A neutral Pt-site vacancy in PtHfSc (Pnma) (24-atom cell, from the pure elements) was studied in r2SCAN, where its formation energy equals 4.6 eV. Within r2SCAN, a neutral Cs interstitial in Cs2Cu3HfF12 (R-3m) (36-atom cell, from the pure elements) (remark: not the ground state) is found to have a formation energy of -1.9 eV. A neutral Cs-site vacancy (7-fold site) in LiCs2PO4 (Cmc21) (32-atom cell, from the pure elements) was studied in MS-B86bl (remark: doubtful: it includes the strain energy of another functional's geometry), where its formation energy equals 3.6 eV. Within PBEsol, neutral antisite Mo on the Ta sublattice (site 2 of 2) in a sheet of Mo3Ta2S10 (30-atom cell, from the pure elements) (remark: doubtful: it relaxed to a cell whose proportions differ from the given one's by over 8%) is found to have a formation energy of 0.4 eV.